Computed values

When CaAg2P [Cm] is calculated with r2SCAN meta-GGA, the lowest zone-center optical phonon frequency (negative if imaginary) is 48.38 cm^-1.